r²SCAN on HSE06 geometries run on alpha-quartz silicon dioxide, C_{Si}–N_{O} complex, charge 0, spin 1/2, about C1 symmetry, nucleus: O with 1 C at 1.39 Å and 1 Si at 1.64 Å, 2.29 Å from the atom with the most spin finished: quadrupole coupling eQVzz/h of ¹⁷O = -10.1 MHz, net spin on the atom (in its Voronoi cell) = 0.037 electrons
r²SCAN on HSE06 geometries run on polar orthorhombic hafnium dioxide [No. 29], V_{Hf}–V_{O} complex, charge -1, spin 1/2, on the O site with 3 Hf at a mean 2.10 Å, about C1 symmetry, nucleus: O with 3 Hf at 2.03 to 2.14 Å, 2.72 Å from the atom with the most spin (remark: this charge is never the stable one; the electron may be partly the host's own) finished: quadrupole coupling eQVzz/h of ¹⁷O = 2.09 MHz, net spin on the atom (in its Voronoi cell) = 0.020 electrons
r²SCAN on HSE06 geometries run on theta-aluminium oxide, V_{Al}–V_{O} complex, charge -2, spin 1/2, on the Al site with 4 O at a mean 1.77 Å and the O site with 3 Al at a mean 1.83 Å, about Cs symmetry, nucleus: O with 4 Al at 1.80 to 2.06 Å, 1.93 Å from the atom with the most spin, mean of 2 alike finished: quadrupole coupling eQVzz/h of ¹⁷O = -0.86 MHz, net spin on the atom (in its Voronoi cell) = 0.042 electrons